First-principles data

LDA on r²SCAN+rVV10 geometries run on free-standing rutile (P42/mnm) TiO2(001) slab with 10 cation layers, 2×2 cell, with 4 HF taken up on each face per 84 Å² cell (remark: not checked against measurements; these methods wrongly put other TiO2 phases below rutile) finished: energy relative to the bulk rutile (P42/mnm) phase and free HF at 0 K = -11.9 meV per cation